monoclinic Ga₁₆AlSn₇O₃₉F (021) (Pm); DFT (r2SCAN); γ_surf 1.00 J m⁻²
tetragonal CuGa₄As₃S₂ (001) (I4̄m2); DFT (r2SCAN) (remark: may be polar); γ_surf 1.13 J m⁻²
monoclinic Cr₈Ni₃Al (001) (C2/m); DFT (r2SCAN); γ_surf 2.11 J m⁻²
trigonal InSb₂Se₆ (101̄1) (P3̄1m); r2SCAN+rVV10; γ_surf 0.28 J m⁻²
orthorhombic Sr₂Sc₇Hf₂In₃C₃O₂ (001) (Pmm2); DFT (r2SCAN); γ_surf 0.37 J m⁻²
monoclinic SbO(PO₄) (C2/c), (100) surface plane; r2SCAN+rVV10; γ_surf 1.33 J m⁻²
triclinic PbHf₁₅O₃₂ (3̄11) (P1); DFT (r2SCAN); γ_surf 1.26 J m⁻²
orthorhombic Cu₃Se₂ (011) (Imma); DFT (r2SCAN) (remark: perhaps lowered by a distortion); γ_surf 0.40 J m⁻²
kappa-phase Zr₉Mo₄O₃ (101̄1); DFT (r2SCAN); γ_surf 2.07 J m⁻²
cubic AlRhF₆ (211) (Fm3̄m); DFT (r2SCAN); γ_surf 1.16 J m⁻²
rhombohedral magnesium hafnate (MgHfO₃) (R3c), (022̄1) surface plane; DFT (r2SCAN); γ_surf 1.99 J m⁻²
cubic trizinc divanadate (Zn₃V₂O₈) (P4₃32), (110) surface plane; DFT (r2SCAN); γ_surf 0.83 J m⁻²
LiIrAsP (P63mc), (10-10) surface; DFT (r2SCAN); γ_surf 0.93 J m⁻²
In6AlAs7 (R3), (11-23) surface; r2SCAN+rVV10 (remark: may be polar); γ_surf 0.86 J m⁻²
BeZnGa2As2Te2 (P2221), (021) surface; DFT (r2SCAN); γ_surf 0.54 J m⁻²
hexagonal WSi₂N₄ (101̄6) (P6̄m2); DFT (r2SCAN) (remark: may be polar); γ_surf 3.72 J m⁻²
BaNi2P4 (I4/mmm), (211) surface, no spin; DFT (r2SCAN); γ_surf 0.65 J m⁻²
tetragonal silicon(IV) oxide (SiO₂) (I4̄2d), (100) surface plane; DFT (r2SCAN) (remark: may be polar); γ_surf 1.71 J m⁻²; vs expt.: SiO2 (phase not stated): mean surface energy 0.287 J/m²
Be2B2PN5 (C2), (101) surface; DFT (r2SCAN); γ_surf 2.42 J m⁻²
monoclinic Sn₂Nb₂O₇ (111̄) (Pc); DFT (r2SCAN); γ_surf 0.49 J m⁻²
hexagonal Ti₃Ir₂AlB₄ (101̄8) (P6₃/mmc); DFT (r2SCAN); γ_surf 2.55 J m⁻²
BaPbTe2 (R-3m), (10-11) surface; r2SCAN+rVV10; γ_surf 0.46 J m⁻²
monoclinic Ta₆Ga₂Ge₉As (001) (C2); DFT (r2SCAN); γ_surf 1.43 J m⁻²
orthorhombic TiTaFeCoAs₂ (031) (Pmn2₁), no spin; DFT (r2SCAN) (remark: may be polar); γ_surf 2.27 J m⁻²
alpha-cesium orthomolybdate (013) (Pnma); DFT (r2SCAN); γ_surf 0.23 J m⁻²
cubic LiGa₂Al₃O₈ (110) (P4₃32); DFT (r2SCAN); γ_surf 1.82 J m⁻²
RhIn2Ga (P42/mnm), (101) surface; r2SCAN+rVV10; γ_surf 1.13 J m⁻²
cubic ZrTaOs₂ (331) (Fm3̄m); DFT (r2SCAN); γ_surf 2.25 J m⁻²
epsilon-Cu₃Sn (001) (Pmmn); DFT (r2SCAN); γ_surf 0.89 J m⁻²
rhombohedral TiTa₄N₃ (0001) (R3̄m); DFT (r2SCAN); γ_surf 2.71 J m⁻²
Na3RhAu2Sn3 (P-62m), (10-11) surface; DFT (r2SCAN); γ_surf 0.65 J m⁻²
hexagonal Ti₆PbC₅ (0001) (P6₃/mmc); DFT (r2SCAN); γ_surf 1.23 J m⁻²